At the r2SCAN+U, at 300 K with vibrations level, tetragonal spinel cobalt manganite shows a finite-temperature volume V at 300 K (r²SCAN+U, vibrations included) of 11.01 A^3/atom. According to r2SCAN+U, at 300 K with vibrations, double perovskite La2NiTiO6 has a finite-temperature volume V at 300 K (r²SCAN+U, vibrations included) of 12.32 A^3/atom.